transition-state theory on rev-vdW-DF2//r2SCAN+rVV10 run on amorphous SiO2 with 4.1 OH per 100 Å² of surface, reaction O-H* + SiPh(OMe)3 → O-SiPh(OMe)2* + MeOH (SiPh(OMe)3 = trimethoxy(phenyl)silane), in-plane cell area 1.45 nm², pressure of the gas 10 Pa (remark: this method missed its lab check on sticking probabilities; one patch of a glass that a learned potential made; the slab has a lower form) finished: log10 of the net turnover frequency in s⁻¹ at 150 °C, neglecting competing reactions = -5.1, log10 of the net turnover frequency in s⁻¹ at 250 °C, neglecting competing reactions = -5.0, log10 of the net turnover frequency in s⁻¹ at 350 °C, neglecting competing reactions = -5.0, log10 of the net turnover frequency in s⁻¹ at 450 °C, neglecting competing reactions = -5.0